Calculated properties

r²SCAN run on As substituting for Si at the Σ3 (112)[1-10] symmetric tilt grain boundary in diamond-cubic Si, most stable site, charge +1, one solute atom per 1.45 nm² (remark: no finite-size charge correction) finished: minimum As-Si distance from the solute = 2.36 angstrom, net atomic charge of the As solute (Bader) = -1.32 e, atomic volume of the As solute (Voronoi) = 19.9 Å^3